compound  symmetry  method  nearest-neighbour Y–Cl distance [Å]  nearest-neighbour Ge–Cl distance [Å]  nearest-neighbour Na–Cl distance [Å]
YNaGeCl₆  P3̄1c  r2SCAN+rVV10  2.64  2.66  2.81